Simulation summary

When BaAg2HfO4 (space group C2/m) is calculated with MACE-MPA-0 (machine-learned potential), the Hill-averaged shear modulus GH is 27.07 GPa and the modulus of elasticity (Hill average) is 73.17 GPa.
When cubic Rb2PtI6 is calculated with DFT-r2SCAN, the Hill-averaged shear modulus GH is 5.89 GPa, the modulus of elasticity (Hill average) is 15.20 GPa, the single-crystal elastic constant C11 is 17.14 GPa, the single-crystal elastic constant C12 is 9.43 GPa, the single-crystal elastic constant C44 is 7.84 GPa and the Poisson's ratio (Hill) is 0.289.
We ran DFT-PBEsol on BaSc2B2O7 (space group R32) and found that its Hill-averaged shear modulus GH is 16.05 GPa, its modulus of elasticity (Hill average) is 44.94 GPa, its single-crystal elastic constant C11 is 115.5 GPa, its single-crystal elastic constant C12 is 55.33 GPa, its single-crystal elastic constant C13 is 59.10 GPa and its single-crystal elastic constant C33 is 100.3 GPa.
When L12 AgPt3 (space group Pm-3m) is calculated with EAM (force field), the Hill-averaged shear modulus GH is 64.89 GPa, the modulus of elasticity (Hill average) is 179.6 GPa, the enthalpy of mixing ΔH_mix with respect to pure Fm-3m platinum and Fm-3m silver is 137.7 meV atom⁻¹, the Poisson's ratio (Hill) is 0.384, the aggregate compressional wave velocity VP is 4.245 km s⁻¹ and the transverse acoustic velocity vT in polycrystalline form is 1.843 km s⁻¹.
We ran DFT-PBEsol on BaSrBi (space group Imm2) (remark: doubtful) and found that its Hill-averaged shear modulus GH is 16.37 GPa, its modulus of elasticity (Hill average) is 40.56 GPa, its Poisson's ratio (Hill) is 0.239, its aggregate compressional wave velocity VP is 2.845 km s⁻¹, its transverse acoustic velocity vT in polycrystalline form is 1.666 km s⁻¹ and its ΘD (elastic) is 159.8 K.
We ran PET-MAD-S 1.6+D3(BJ) (machine-learned potential) on Ga2TeSe (space group P63mc) and found that its Hill-averaged shear modulus GH is 18.23 GPa, its modulus of elasticity (Hill average) is 45.17 GPa, its single-crystal elastic constant C11 is 84.42 GPa, its single-crystal elastic constant C12 is 21.39 GPa, its single-crystal elastic constant C13 is 9.91 GPa and its single-crystal elastic constant C33 is 35.15 GPa.
When Mn3CoIr2Ge6 (space group Cmmm) is calculated with MACE-MPA-0 (machine-learned potential), the Hill-averaged shear modulus GH is 72.06 GPa, the modulus of elasticity (Hill average) is 184.2 GPa, the highest zone-center phonon frequency of the computed cell is 273.3 1/cm, the Poisson's ratio (Hill) is 0.278, the aggregate compressional wave velocity VP is 5.029 km s⁻¹ and the transverse acoustic velocity vT in polycrystalline form is 2.787 km s⁻¹.
When SnGe2CSi8 (space group P1) is calculated with PET-OMAD-S (machine-learned potential), the Hill-averaged shear modulus GH is 48.93 GPa, the modulus of elasticity (Hill average) is 123.8 GPa, the highest zone-center phonon frequency of the computed cell is 648.2 1/cm, the ΔE_mix vs. P-1 SnGeSi4 and P-1 GeCSi4 is 82.78 meV atom⁻¹, the Poisson's ratio (Hill) is 0.265 and the Vickers hardness HV from an empirical formula is 7.388 GPa.
We ran SevenNet-l3i5 (machine-learned potential) on K4CuAlF8 (space group C2/m) and found that its Hill-averaged shear modulus GH is 14.52 GPa and its modulus of elasticity (Hill average) is 37.85 GPa.
We ran rigid-ion Morse (force field) on Zn2SiO4 (space group Pbam) and found that its Hill-averaged shear modulus GH is 92.53 GPa and its modulus of elasticity (Hill average) is 240.7 GPa.
When In4B2As3P3 (space group P1) is calculated with PET-OMAD-S (machine-learned potential), the Hill-averaged shear modulus GH is 40.10 GPa, the modulus of elasticity (Hill average) is 102.3 GPa, the highest zone-center phonon frequency of the computed cell is 695.8 1/cm and the ΔE_mix vs. Imm2 In2BAs3 and Imm2 In2BP3 is -19.41 meV atom⁻¹.
When ordered Sn0.2Ge0.8Se0.4Te0.6 (space group Cm) is calculated with PET-OMat-S (machine-learned potential), the Hill-averaged shear modulus GH is 17.77 GPa, the modulus of elasticity (Hill average) is 44.55 GPa, the Poisson's ratio (Hill) is 0.253, the aggregate compressional wave velocity VP is 3.074 km s⁻¹, the transverse acoustic velocity vT in polycrystalline form is 1.767 km s⁻¹ and the ΘD (elastic) is 193.1 K.
We ran PET-OMat-S (machine-learned potential) on ordered HfNi4As1.5P0.5 (space group Amm2) and found that its Hill-averaged shear modulus GH is 65.77 GPa, its modulus of elasticity (Hill average) is 175.6 GPa, its highest zone-center phonon frequency of the computed cell is 379.2 1/cm, its ΔE_mix vs. P42/mnm HfNi4As2 and P42/mnm HfNi4P2 is 3.495 meV atom⁻¹, its Poisson's ratio (Hill) is 0.335 and its aggregate compressional wave velocity VP is 5.179 km s⁻¹.
When CoNiCu2 (space group I-4m2) is calculated with EAM (force field), the Hill-averaged shear modulus GH is 68.02 GPa, the modulus of elasticity (Hill average) is 176.6 GPa, the single-crystal elastic constant C11 is 194.3 GPa, the single-crystal elastic constant C12 is 119.8 GPa, the single-crystal elastic constant C13 is 121.7 GPa and the single-crystal elastic constant C33 is 196.2 GPa.
When YSc5N6 (space group C2/m) is calculated with PET-OMAD-S (machine-learned potential), the Hill-averaged shear modulus GH is 151.5 GPa and the modulus of elasticity (Hill average) is 360.0 GPa.
When Na4ZrSnSe6 (space group P1) is calculated with MACE-MPA-0 (machine-learned potential), the Hill-averaged shear modulus GH is 13.21 GPa, the modulus of elasticity (Hill average) is 32.78 GPa, the highest zone-center phonon frequency of the computed cell is 221.9 1/cm, the Poisson's ratio (Hill) is 0.241, the aggregate compressional wave velocity VP is 3.071 km s⁻¹ and the transverse acoustic velocity vT in polycrystalline form is 1.794 km s⁻¹.